the second transition state in the aqueous cleavage of the Si-N bond of SiF3-N(CH3)SiH3 (a cluster model of SiCN) by OH⁻, 3 further explicit waters, etchant at 1 mol/L, associative path; at this point: H transfer by B3LYP-D4/C-PCM => Si–N_LG distance (LG: leaving group) 1.898 Å, absolute value of the imaginary frequency 996 cm^-1
first intermediate in the aqueous hydrolysis of the Si-N bond of SiF3-NHSiH3 (a cluster model of silicon nitride), 6 further explicit waters, in pure water, associative path; at this point: adduct by B3LYP-D4/C-PCM => Si–N_LG distance (LG: leaving group) 1.741 Å, new Si–O bond length 1.674 Å, angle θ between the newly formed bond and the bond to the leaving group (LG) 123 °
the first transition state in the aqueous cleavage of the Si-N bond of Si(CH3)(OH)2-NHSiH3 (a cluster model of SiCN) by HF2⁻ with NH4⁺, 3 further explicit waters, etchant at 1 mol/L, its parts already together, associative path; at this point: Si-F forms by B3LYP-D4/C-PCM => Si–N_LG distance (LG: leaving group) 1.751 Å, absolute value of the imaginary frequency 121 cm^-1, forming Si–F bond distance 2.207 Å, attack angle relative to the bond to the leaving group 82 °
reaction intermediate of Si-N bond cleavage by OH⁻ ions in water for Si(NH2)3-NH2, a molecular cluster model of silicon nitride, no further explicit waters, etchant at 1 mol/L, associative path; at this point: adduct by B3LYP-D4/C-PCM => Si–N_LG distance (LG: leaving group) 1.771 Å, new Si–O bond length 1.852 Å, angle θ between the newly formed bond and the bond to the leaving group (LG) 87 °
second intermediate formed during Si–N scission of the Si3N4 model cluster Si(NH2)2(OH)-NHSiH3 by HF2⁻ in water, 1 further explicit water, etchant at 1 mol/L, associative path; at this point: adduct by B3LYP-D4/C-PCM => Si–N_LG distance (LG: leaving group) 1.816 Å, new Si–F bond length 1.744 Å, angle θ between the newly formed bond and the bond to the leaving group (LG) 88 °
second intermediate of the Si(NH2)2(OH)–NHSiH3 cluster (modelling silicon nitride) during hydrolytic cleavage of its Si–N bond in water, 2 further explicit waters, in pure water, associative path; at this point: adduct by B3LYP-D4/C-PCM => Si–N_LG distance (LG: leaving group) 2.027 Å
second reaction intermediate of Si-N bond breaking in the wet etching of SiCN by aqueous H2F3⁻ (cluster model Si(CH3)(NH2)2-NHSiH3), 3 further explicit waters, etchant at 1 mol/L, associative path; at this point: adduct by B3LYP-D4/C-PCM => Si–N_LG distance (LG: leaving group) 1.737 Å, new Si–F bond length 1.731 Å, angle θ between the newly formed bond and the bond to the leaving group (LG) 90 °
third intermediate in the aqueous cleavage of the Si-N bond of Si(NH2)2(OH)-NH2 (a cluster model of silicon nitride) by HF with HCl, 3 further explicit waters, etchant at 1 mol/L, its parts already together, associative path; at this point: adduct by B3LYP-D4/C-PCM => Si–N_LG distance (LG: leaving group) 1.839 Å
third transition state in the aqueous cleavage of the Si-N bond of Si(NH2)2(OH)-NH2 (a cluster model of silicon nitride) by acid hydrolysis with H3O⁺, 3 further explicit waters, etchant at 1 mol/L, associative path; at this point: 2 H transfers by B3LYP-D4/C-PCM => Si–N_LG distance (LG: leaving group) 2.032 Å, absolute value of the imaginary frequency 765 cm^-1
the second transition state in the aqueous cleavage of the Si-N bond of SiCl(OH)2-NHSiH3 (a cluster model of nitride with leftover Cl) by HF with HCl, 3 further explicit waters, etchant at 1 mol/L, its parts already together, associative path; at this point: Si-N breaks by B3LYP-D4/C-PCM => Si–N_LG distance (LG: leaving group) 2.569 Å, absolute value of the imaginary frequency 43 cm^-1
the third transition state in the aqueous cleavage of the Si-N bond of Si(OSi(OH)3)(OH)2-NHSiH3 (a cluster model of nitride with silica on it) by HO2⁻ (keeping its O-O bond), 3 further explicit waters, etchant at 1 mol/L, associative path; at this point: Si-N breaks by B3LYP-D4/C-PCM => Si–N_LG distance (LG: leaving group) 2.667 Å, absolute value of the imaginary frequency 106 cm^-1
the second intermediate in the aqueous cleavage of the Si-N bond of SiF3-N(SiH3)2 (a cluster model of silicon nitride) by H2O2 (keeping its O-O bond), 3 further explicit waters, etchant at 1 mol/L, associative path; at this point: adduct by B3LYP-D4/C-PCM => Si–N_LG distance (LG: leaving group) 1.739 Å, new Si–O bond length 1.688 Å, angle θ between the newly formed bond and the bond to the leaving group (LG) 123 °